DFT results

- gaseous SiH2(PMe3), name: dihydrido(trimethylphosphine)silicon: CCSD(T)//ωB97X-D3(BJ) (remark: not checked against measurements) IE_v 7.36 eV, first adiabatic ionization energy 6.66 eV
- the gas-phase dissociative ionization e⁻ + Co(CO)(NO)(PF3) → Co(CO)(NO)⁺ + PF3 + 2 e⁻: PBE0-D3(BJ)//ωB97X-D3(BJ) (remark: not checked against measurements) reaction threshold energy from thermochemistry at 0 K 8.73 eV
- amorphous In-Ga-Zn oxide (In:Ga:Zn = 5:1:3), Zn atom (bonded to 4 O at 1.92 to 1.99 Å), defect-free, quenched sample 4: HSE06 on r2SCAN geometries (remark: such values missed their lab check; a learned potential made the glass) ⁶⁷Zn quadrupole coupling constant (C_Q) 17.0 MHz
- RhCl(PF3)2* + AlH2* -> Rh(PF3)2* + AlH2Cl* on Al/Rh-terminated RhAl (110): RPBE//rev-vdW-DF2 (remark: this method puts whole depositions too far uphill) reaction energy with each species adsorbed separately -1.66 eV
- clean RuAl(110) surface, surface Al atom (bonded to 6 Ru and 3 Al, and to O of the adsorbate; 0.1 Å above the adsorbate-free surface's top heavy atom) beside intact adsorbed SO2, coverage 1.00 per nm²: RPBE ΔSCF on r2SCAN+rVV10 geometries (remark: its lab check passed, but had no case like this; its calibration, in a metal, may not carry over) Al 2p3/2 binding energy (referenced to the Fermi level, calibrated to one measured line) 72.37 eV
- bare AlN(10-10), surface Al atom (bonded to 4 N, and to In of the adsorbate; 1.0 Å below the adsorbate-free surface's top heavy atom) beside intact adsorbed InMe3, coverage 1.08 per nm²: PBEsol ΔSCF on r2SCAN+rVV10 geometries (remark: its lab check passed, but had no case like this; partly dissociated, with a bond stretched by over 18%; its calibration, in a metal, may not carry over; at best metastable, as a reacted form is lower) Al 2p3/2 XPS peak position on a binding-energy scale zeroed at the adsorbate-free surface's vacuum level and calibrated with one measured line 77.53 eV
- CH2C(CH)N_ads on molybdenum (111): RPBE//rev-vdW-DF2 (remark: the same calculation in rev-vdW-DF2 missed its lab check) formation energy relative to CH4(g), NH3(g) and H2(g) 3.50 eV
- cyclo[CH(SiCl2)CHCHCHCH](ads) → cyclo[CH(SiCl)CHCHCHCH](ads) + Cl(ads) over Si-terminated CoSi2 (111): rev-vdW-DF2 Si-Cl separation at the saddle point for the dissociating bond 2.74 angstrom, absolute value of the transition-state imaginary frequency, frozen slab 99 cm^-1, total net Bader charge of the adsorbed species in the TS geometry -1.39 e, zero-point energy contribution to the forward activation barrier -0.03 eV
- gaseous NH2I, name: iodoamine: binary-encounter-Bethe (BEB) theory on Hartree-Fock orbitals with an ωB97M-V threshold (remark: not checked against measurements) maximum of the total ionization cross section σ_ion(E) for electron collisions 7.75 Å², position of the maximum in the electron ionisation cross-section 62 eV
- otherwise H-covered Si(110), band of the Si-Si stretch of SiH3 bonded to Si (mixed with the motion of the slab's own bonds; one mode per cell) at the reacting site before the step SiH3* → SiH* + H2(g) (at two bonded surface atoms (Si-SiH3 and Si-H)), 1.3 nm² cell: r2SCAN+rVV10 (remark: less sure, as it couples to atoms that were held) contribution of the assigned motion to the band 72 %
- monoclinic InGaZnO4 (IGZO) (space group P2/m, No. 10), N_O-F_O associate, Ga and Zn ordered in rows, charge 0, C1 symmetry, atom: the defect's N, with 2 Ga and 2 Zn as neighbours: r²SCAN Einstein frequency along the stiffest axis (all other atoms fixed) 708 cm^-1, Einstein wavenumber along the intermediate principal axis (all other atoms fixed) 613 cm^-1, single-atom vibrational frequency in the softest direction with all other atoms frozen 505 cm^-1
- AuAl2 (space group Fm-3m), O migration by the interstitial mechanism: r2SCAN + harmonic transition-state theory (remark: not checked against measurements) log10 diffusivity (m²/s, T = 100 °C) -11.0, log10 diffusivity (m²/s, T = 400 °C) -9.3, log10 diffusivity (m²/s, T = 800 °C) -8.5, effective activation energy of diffusivity, −kB d(ln D)/d(1/T), at 400 °C 0.28 eV, log₁₀ of the diffusivity prefactor in m²/s at 400 °C -7.2
- amorphous SiO2 slab bearing 4.1 OH per square nanometer of surface, band of the Si-O stretch of OH bonded to Si (mixed with the motion of the slab's own bonds; the higher in wavenumber of 2 such; one mode per cell) at the reacting site before the step O-H* + SiMe3Cl → O-SiMe2Cl* + CH4, 1.5 nm² cell: r2SCAN+rVV10 (remark: not checked against measurements; one small patch, and a learned potential made the glass) IR intensity per cell with the field normal to the surface 59 km/mol
- Mo adatom on Mo/Si-terminated A15 Mo3Si(100), ideal cut, lowest-energy termination: r²SCAN (remark: not checked against measurements) Vineyard attempt frequency (along the slower of two perpendicular surface axes) 2.6 THz, magnitude of the saddle's imaginary frequency (along the slower of two perpendicular surface axes) 2.0 THz
- formation of cyclo[C(CCH2)CCCHCH]* and H* from cyclo[C(CCH3)CCCHCH]* on the NiSi(111) facet with Ni/Si termination: harmonic transition-state theory on RPBE//rev-vdW-DF2 log10 of the forward rate coefficient in s⁻¹ at 200 °C 2.7, log10 of the forward rate coefficient in s⁻¹ at 300 °C 4.4, log10 of the forward rate coefficient in s⁻¹ at 400 °C 5.7, log10 of the reverse reaction rate per site in s⁻¹ at unit coverages and 300 °C 4.0
- hexagonal TaSi2 (tantalum disilicide) (space group P6222, No. 180), Cu_i: r²SCAN (remark: not checked against measurements) dissolution energy of Cu, referenced to bulk Cu 2.54 eV
- Σ3 (552)/(112)[1-10] ATGB of CsCl-type IrAl: RPBE (remark: not checked against measurements) interfacial work of separation 2.81 J m⁻²
- gaseous AlMe2(OH), name: hydroxodimethylaluminium: ωB97M-V//ωB97X-D3(BJ) (remark: not checked against measurements; the ion is at best metastable) adiabatic electron affinity (AEA) -0.23 eV, vertical detachment energy of the anion 0.48 eV
- bare Pt(111), one impact of a neutral 14.3 eV Xe atom, incident at 45° from the normal, on a line that passes 1.31 Å from Pt at the top and 1.61 Å from Pt at the top, slab at 0 K, depths below the host's highest atom, negative above it: r2SCAN molecular dynamics (remark: one trajectory, not a mean) change in potential energy ΔU at t = 324.6 fs 2.71 eV
- TiN(111) + 1 ML O (next-layer N sites) + 1/3 ML H (on O), bis(cyclopentadienyl)dihydridomolybdenum adsorbed, 0.93 nm² cell: transition-state theory on r2SCAN+rVV10 (remark: not checked against measurements) Arrhenius activation energy of molecular desorption at 250 °C 0.97 eV, log10 of the attempt frequency for molecular desorption in s⁻¹ at 250 °C 17.5, base-10 logarithm of the rate constant for desorption of the intact molecule in s⁻¹ at 150 °C 5.9, base-10 logarithm of the rate constant for desorption of the intact molecule in s⁻¹ at 250 °C 8.1, base-10 logarithm of the rate constant for desorption of the intact molecule in s⁻¹ at 350 °C 9.6, base-10 logarithm of the rate constant for desorption of the intact molecule in s⁻¹ at 450 °C 10.7
- rhombohedral lithium niobate (space group R3c, No. 161), Zn_Nb: DD-RSH-CAM distance between Zn and its nearest neighbor O in the +3 charge state 1.87 angstrom, off-center displacement of Zn (charge state +3) 1.96 angstrom, distance between Zn and its nearest neighbor O in the +2 charge state 1.85 angstrom, off-center displacement of Zn (charge state +2) 1.06 angstrom, distance between Zn and its nearest neighbor O in the +1 charge state 1.90 angstrom, off-center displacement of Zn (charge state +1) 0.68 angstrom
- Ti(CH2)Cl3* → TiCl3* + CH2* on Si-terminated C54-TiSi2(111): r2SCAN+rVV10//rev-vdW-DF2 (remark: this method puts whole depositions too far uphill) reaction energy with each species adsorbed separately -0.03 eV
- gas-phase reaction MgF2 + NH3 → MgF(NH2) + HF: ωB97M(2)//PBE0-D3(BJ) (remark: not checked against measurements) ΔH_rxn at 298 K 113.2 kJ mol⁻¹
- orthorhombic BaPtIn2 (space group Cmcm, No. 63), r2SCAN structure, axes a < c < b: LAK + Boltzmann transport with a constant relaxation time (remark: the same calculation in r2SCAN missed its lab check on Hall coefficients for a constant mean free path; the mean Hall coefficient's sign depends on the scattering that is assumed) normal Hall coefficient at 295 K (low field along a, negative for n-type conduction) -2.25 ×10⁻¹⁰ m³/C, ordinary RH at 295 K (H ∥ b, low-field limit, negative if electron-like) 5.61 ×10⁻¹⁰ m³/C, ordinary Hall resistivity per unit field ρH/B at 295 K for weak B along c (negative for electron-like conduction) 1.49 ×10⁻¹⁰ m³/C, ordinary ⟨RH⟩ (295 K, B → 0, orientation average) 1.62 ×10⁻¹⁰ m³/C